formula & symmetry & system & method & remark & result \\
\hline
NiBr2 & R-3m & at 600 K & r2SCAN+U+rVV10 & - & lattice thermal conductivity (κ_l) along [100] 4.6 W/(m·K); lattice contribution to the b-axis thermal conductivity 4.6 W/(m·K); lattice part of the thermal conductivity along c 0.49 W/(m·K) \\
Ba3SrRhO6 & R-3c & - & r2SCAN & - & u_rms of Ba along c at 298 K 0.084 Å; rms vibrational amplitude of barium in a direction perpendicular to c at 298 K 0.083 Å; u_rms of Sr along c at 298 K 0.068 Å; rms vibrational amplitude of strontium in a direction perpendicular to c at 298 K 0.084 Å; u_rms of Rh along c at 298 K 0.060 Å; rms vibrational amplitude of rhodium in a direction perpendicular to c at 298 K 0.064 Å \\
MoCa2O5 & #5 & electron transport & HSE06+SOC & The electrons are so heavy that they may hop rather than move in bands, which the calculation assumes & largest ratio of power factor to scattering time at 300 K 9.8 ×10¹⁰ W/(m K² s); largest ratio of power factor to scattering time at 600 K 11 ×10¹⁰ W/(m K² s); largest ratio of power factor to scattering time at 900 K 10 ×10¹⁰ W/(m K² s) \\
chalcopyrite CuBSe2 & - & T/K = 600 & r2SCAN & - & third-order force as a percentage of the second-order force for classical thermal displacements 24; four-phonon share of heat-carrying phonon scattering in per cent 13; tunnelling contribution as a percentage of thermal conductivity 7 \\
TiCa5N4F2 & #38 & - & r2SCAN & - & effective e_33 along the optimum direction 1.03 C/m²; effective d_33 along the optimum direction 24.8 pC/N; maximum shear piezoelectric response d_shear 56.7 pC/N; magnitude of the hydrostatic piezoelectric coefficient d_h 0.4 pC/N; max. longitudinal piezo voltage constant g 167 mV m/N; highest electromechanical coupling constant K² (thickness mode) 8.1 % \\
VCu2AgSe4 & #111 & - & r2SCAN & - & C11 69.3 GPa; C12 18.0 GPa; C13 16.1 GPa; C33 56.4 GPa; C44 10.4 GPa; C66 18.4 GPa \\
Rh2BaGe2 & #139 & electron transport & r2SCAN+SOC & The undoped crystal's own electrons and holes change the coefficient by 10 μV/K or more up to 10²⁰ per cm³ at 300 K, up to 10²¹ at 600 K and up to 10²¹ at 900 K, and the second set's often at heavier doping and lower temperature too. Those values hang on the overlap, and on giving electrons and holes the same relaxation time. HSE06 gives these bands no gap & largest ratio of power factor to scattering time at 300 K 0.39 ×10¹⁰ W/(m K² s); largest ratio of power factor to scattering time at 600 K 1.3 ×10¹⁰ W/(m K² s); largest ratio of power factor to scattering time at 900 K 2.4 ×10¹⁰ W/(m K² s) \\
scandium(III) sulfide & #164 & - & r2SCAN+rVV10 & - & max. phonon frequency 412 cm⁻¹; maximum longitudinal phonon frequency at the Gamma point 412 cm⁻¹; average phonon frequency 231 cm⁻¹; Debye temperature θ_D from the average phonon frequency 443 K; widest phononic band gap 0 cm⁻¹; ZPVE 42.9 meV atom⁻¹ \\
TaIn3O7 & #2 & - & r2SCAN & - & average volume per atom 12 Å^3/atom \\
ZnCuRhBa & #160 & - & r2SCAN & - & free-carrier plasma frequency 4.4 eV; root-mean-square Fermi velocity 0.58 ×10⁶ m/s; total DOS at the Fermi level (both spins) 0.51 per eV per atom; λ_ep 0.37; transport electron-phonon coupling constant 0.36; energy below which phonons contribute 50% of the transport coupling constant λ_tr 9.4 meV \\
ZrMoP & P-62m & - & r2SCAN & - & direction-averaged coefficient of linear thermal expansion (CLTE) at 300 K 6.8 ppm/°C; average linear thermal expansion coefficient between 300 and 1000 K 7.4 ppm/°C; α_L (full QHA, 300 K) 7.1 ppm/°C; average Gruneisen parameter at 300 K 1.78; thermal pressure coefficient γ_V at 300 K 4.1 MPa/K; zero-point lattice expansion ΔV/V 0.38 % of volume \\
Sn2Ca6ON & #225 & - & r2SCAN & - & energy of the highest-frequency phonon mode 50 meV \\